Calculated properties

formula; space group; theory; remark; result
TaV₅C₃; C2/m; r²SCAN; -; "elongation of the equilibrium crystal shape 1.02; ECS flatness 1.08; ⟨γ⟩_Wulff 2.89 J m⁻²; E_form (5 nm NP) -0.222 eV per atom; sphericity Ψ of the equilibrium particle shape 0.96"
TaB; Cmcm; r²SCAN; -; "elongation of the equilibrium crystal shape 1.07; ECS flatness 1.03; proportion of the equilibrium particle surface occupied by the dominant facet type 41 %; ⟨γ⟩_Wulff 3.48 J m⁻²; E_form (5 nm NP) -0.576 eV per atom; sphericity Ψ of the equilibrium particle shape 0.95"
Zr4SiC2; Cmcm; r²SCAN; -; "elongation of the equilibrium crystal shape 1.07; ECS flatness 1.03; proportion of the equilibrium particle surface occupied by the dominant facet type 48.7 %; ⟨γ⟩_Wulff 1.92 J m⁻²; E_form (5 nm NP) -0.631 eV per atom; sphericity Ψ of the equilibrium particle shape 0.89"
Rh3Te2; Cmcm; r2SCAN+rVV10; with most of the surface rearranged; "elongation of the equilibrium crystal shape 1.22; ECS flatness 1.17; proportion of the equilibrium particle surface occupied by the dominant facet type 34 %; ⟨γ⟩_Wulff 1.08 J m⁻²; E_form (5 nm NP) -0.138 eV per atom; sphericity Ψ of the equilibrium particle shape 0.92"
In2Zr3Te6; C2/m; r2SCAN+rVV10; -; "elongation of the equilibrium crystal shape 1.02; ECS flatness 1.504; proportion of the equilibrium particle surface occupied by the dominant facet type 34 %; ⟨γ⟩_Wulff 0.35 J m⁻²; E_form (5 nm NP) -0.722 eV per atom; sphericity Ψ of the equilibrium particle shape 0.87"
olivine-type Mn₂SiS₄; -; r2SCAN+rVV10; -; "elongation of the equilibrium crystal shape 1.09; ECS flatness 1.275; proportion of the equilibrium particle surface occupied by the dominant facet type 32 %; ⟨γ⟩_Wulff 0.60 J m⁻²; E_form (5 nm NP) -0.881 eV per atom; sphericity Ψ of the equilibrium particle shape 0.92"
Ag2ZnSnS4; I-42m; r2SCAN+rVV10; -; "elongation of the equilibrium crystal shape 1; ECS flatness 1.15; proportion of the equilibrium particle surface occupied by the dominant facet type 19 %; ⟨γ⟩_Wulff 0.611 J m⁻²; E_form (5 nm NP) -0.359 eV per atom; sphericity Ψ of the equilibrium particle shape 0.96"
Cu₂SBr; I4̄2d; r²SCAN; -; "elongation of the equilibrium crystal shape 1.08; ECS flatness 1; proportion of the equilibrium particle surface occupied by the dominant facet type 30 %; ⟨γ⟩_Wulff 0.36 J m⁻²; E_form (5 nm NP) -0.289 eV per atom; sphericity Ψ of the equilibrium particle shape 0.96"
ScZr₃O; Pm3̄m; r2SCAN+rVV10; -; "elongation of the equilibrium crystal shape 1; ECS flatness 1; proportion of the equilibrium particle surface occupied by the dominant facet type 47 %; ⟨γ⟩_Wulff 1.743 J m⁻²; E_form (5 nm NP) -0.920 eV per atom; sphericity Ψ of the equilibrium particle shape 0.94"
SrNi₄As₂; R3̄m; r2SCAN+rVV10; -; "elongation of the equilibrium crystal shape 1; ECS flatness 1.03; proportion of the equilibrium particle surface occupied by the dominant facet type 32 %; ⟨γ⟩_Wulff 1.43 J m⁻²; E_form (5 nm NP) -0.339 eV per atom; sphericity Ψ of the equilibrium particle shape 0.96"
scheelite SrWO₄; -; r²SCAN; -; "elongation of the equilibrium crystal shape 1; ECS flatness 1.18; proportion of the equilibrium particle surface occupied by the dominant facet type 38 %; ⟨γ⟩_Wulff 0.63 J m⁻²; E_form (5 nm NP) -2.818 eV per atom; sphericity Ψ of the equilibrium particle shape 0.94"
In₄Sb₃Se; I4̄2m; r2SCAN+rVV10; with most of the surface rearranged; "elongation of the equilibrium crystal shape 1.12; ECS flatness 1; proportion of the equilibrium particle surface occupied by the dominant facet type 38 %; ⟨γ⟩_Wulff 0.392 J m⁻²; E_form (5 nm NP) -0.106 eV per atom; sphericity Ψ of the equilibrium particle shape 0.96"